## Ti2FeNi3O8 (space group C2/m)
PBEsol results
mean distance from Fe to its 6 nearest neighbours: 2.022 Å
mean distance from Ti to its 6 nearest neighbours: 1.976 Å

## monoclinic Sc4FeCo3Rh4 (space group P2/m, #10)
PBE results
mean distance from Fe to its 6 nearest neighbours: 2.473 Å
mean distance from Co to its 6 nearest neighbours: 2.493 Å